RbB3O5 (No. 19) by r2SCAN -> net spin moment 0.0 μB/atom
Zn2OF2 (No. 160) by rev-vdW-DF2 -> net spin moment 0.0 μB/atom
ThIr3P (I4mm) by r2SCAN -> net spin moment 0.0 μB/atom
ScIr5P (No. 123) by r2SCAN -> net spin moment 0.0 μB/atom
Ba2BiScO6 (No. 225) by r2SCAN -> net spin moment 0.0 μB/atom
SrCd2Sb2 (No. 164) by r2SCAN+rVV10 -> net spin moment 0.0 μB/atom
LiAgGa2 (No. 225) by r2SCAN -> net spin moment 0.0 μB/atom
Cs2AuCl4 (No. 2) by rev-vdW-DF2 -> net spin moment 0.0 μB/atom
CoTe2 (P-3m1) by PBEsol -> net spin moment 0.0 μB/atom
Ti7Rh9 (No. 35) by r2SCAN -> net spin moment 0.0 μB/atom
Rb2TlSn3F9 (Pm) by r2SCAN -> net spin moment 0.0 μB/atom
xenotime-type ScAsO4 by r2SCAN+D4 -> net spin moment 0.0 μB/atom
Hg4ZrCl5 (No. 38) by r2SCAN+rVV10 -> net spin moment 0.0 μB/atom
Na3SbTe3 (No. 198) by r2SCAN+rVV10 -> net spin moment 0.0 μB/atom
LuZrPd2 (Fm-3m) by r2SCAN -> net spin moment 0.0 μB/atom
CaCd2I4Br2 (No. 59) by r2SCAN+rVV10 -> net spin moment 0.0 μB/atom
Ac2Cu (No. 166) by PBE -> net spin moment 0.0 μB/atom
RbBiSe2 (No. 166) by r2SCAN+rVV10 -> net spin moment 0.0 μB/atom
Li9MgB9 (Cm) by r2SCAN -> net spin moment 0.0 μB/atom
Na2TlBi (No. 225) by r2SCAN+rVV10 -> net spin moment 0.0 μB/atom
Co3Cu2Be2Ga2 (No. 139) by r2SCAN -> net spin moment 0.0 μB/atom
La2YAl (Cmcm) by r2SCAN -> net spin moment 0.0 μB/atom
KLiBr2 (Fd-3m) by r2SCAN+rVV10 -> net spin moment 0.0 μB/atom
LaAlO3 (No. 74) by r2SCAN -> net spin moment 0.0 μB/atom